Calculated properties

At the SCAN+rVV10 level, cubic In2La6N [Fm-3m] shows a near-Fermi-level density of states (DOS, window half-width ≈ 0.4 eV) of 0.906 states/eV per atom.

According to r2SCAN+SOC, the point defect C_i× in tetragonal Ga5PdLa [P4/mmm] (28 atoms per supercell) has a near-Fermi-level density of states (DOS, window half-width ≈ 0.4 eV) of 0.333 states/eV per atom.

At the DFT-PBEsol level, Mo substituting for V in A15 V3Ge [Pm-3n] (16.7% Mo) shows a near-Fermi-level density of states (DOS, window half-width ≈ 0.4 eV) of 1.099 states/eV per atom.

At the rVV10 level, the point defect Zn_Nb in 1T-niobium disulfide (Zn doping level: 25%) shows a near-Fermi-level density of states (DOS, window half-width ≈ 0.4 eV) of 0.375 states/eV per atom.